## Ti2GaC(0001) on AlP(110)
r2SCAN+rVV10 with HSE06 band edges results
remark: this method failed a lab check: a barrier's change between two metals on one substrate
electron barrier: 0.42 eV
hole barrier: 1.85 eV

## MgAg(111) on cubic ZrO2(111)
r2SCAN+rVV10 with HSE06 band edges results
remark: this method failed a lab check: a barrier's change between two metals on one substrate
electron barrier: 0.32 eV
hole barrier: 4.67 eV

## Ni3Be/amorphous HfO2 interface
r2SCAN with HSE06 band edges results
remark: a learned potential made the glass; doubtful
hole barrier: 3.627 eV

## Ta2Se(001)/InAs(110) interface
r2SCAN+rVV10 results
remark: this method failed a lab check: work of separation
work of separation: 0.31 J/m²

## film of Ni(111) on Ti-terminated Ti3AlC2(0001) (312 MAX structure)
r2SCAN+rVV10 results
spacing: 2.18 Å

## Sc3CoC4–InGaP2(110) interface
r²SCAN results
interface energy: -0.02 J/m²

## TaSb2(20-1)/hexagonal BN(0001) interface
r2SCAN+rVV10 results
shortest distance across: 3.64 Å
interface dipole: 0.39 eV

## Ca2N–ZnO(10-10) interface
r2SCAN with HSE06 band edges results
remark: this method failed its lab check
electron barrier: -0.16 eV
hole barrier: 2.66 eV

## sulfur impurity on the Si site at the C49 TiSi2(131)/Si(111) interface, 1.3×10¹⁴ atoms/cm²
HSE06 results
remark: a lone dopant may differ; an idealized interface; the same calculation in r2SCAN failed its lab check
segregation energy (from the interior of Si): -2.02 eV
segregation energy (from the interior of C49-TiSi2): -1.81 eV
shift of the electron barrier (doped less clean): 0.07 eV

## CdSnP2(100) covered by MgSiAs2(001)
r2SCAN+rVV10 results
remark: not checked against measurements
valence offset (film less substrate): 0.01 eV
conduction offset (film less substrate): 0.62 eV

## CuAlTe2(110)/cubic CdS(110) interface
r2SCAN+rVV10 results
work of separation: 1.14 J/m²
shortest distance across: 2.25 Å
interface dipole: 0.06 eV

## film of Pt3Sn(111) on TiN(001) (rock salt structure)
r2SCAN+rVV10 results
work of separation: 2.13 J/m²
work of adhesion (at most twice the metal's surface energy): 2.13 J/m²
contact angle: 76 degrees
spacing: 2.44 Å

## I4/mmm In(110) on Pbcn AlTaO4(010)
r2SCAN+rVV10 results
remark: this method failed a lab check: work of separation
work of separation: 0.56 J/m²

## Cu(001) on CaWO4(112) (scheelite structure)
r2SCAN+rVV10 results
spacing: 1.49 Å

## C impurity on the N site at the Pt(001)/GaN(0001) interface, 1.42×10¹⁴ atoms/cm²
HSE06 results
remark: an idealized interface; the same calculation in r2SCAN failed its lab check on Si and Ge
energy relative to the main interface site (in place of N, in the interior of GaN): 1.00 eV
energy relative to the main interface site (in place of N, in the fourth atomic layer of GaN): 0.66 eV
energy relative to the main interface site (in place of N, in the second atomic layer of GaN): 0.00 eV

## amorphous GexSi1−xO2 (x = 0.9)/4H-SiC gate stack
dielectric-dependent PBE0 results
remark: a learned potential made the glass
calculated insulator gap: 7.262 eV

## film of NiAl(110) on LaOCl(001) (matlockite structure)
r2SCAN+rVV10 with HSE06 band edges results
electron barrier: 2.22 eV

## film of NiAl(110) on BaF2(110) (fluorite structure)
r2SCAN+rVV10 results
spacing: 2.13 Å

## Sc3Si5–ZnO(0001) interface
r²SCAN results
interface energy: -4.80 J/m²

## P63/mmc AlTi4N3(0001) on Pm-3m CoGa(111)
r2SCAN+rVV10 results
work of separation: 5.02 J/m²
shortest distance across: 2.11 Å
contact potential: 0.35 eV

## rhombohedral BaTiO3(11-20)/Sb2AsS2(20-1) interface
r2SCAN+rVV10 results
work of separation: 0.51 J/m²
shortest distance across: 2.30 Å
interface dipole: -0.54 eV

## Pd5B2(100)/AgInSe2(101) interface
r2SCAN+rVV10 results
remark: this method failed a lab check: work of separation
work of separation: 1.63 J/m²

## P21/m Nb2Se3(10-1) on P63mc CdS(10-10)
r2SCAN+rVV10 results
shortest distance across: 2.90 Å
interface dipole: -0.46 eV

## amorphous Sc0.8Ga0.2O1.5/GaN gate stack
r2SCAN with hybrid band edges results
remark: a learned potential made the glass
hole barrier: 1.089 eV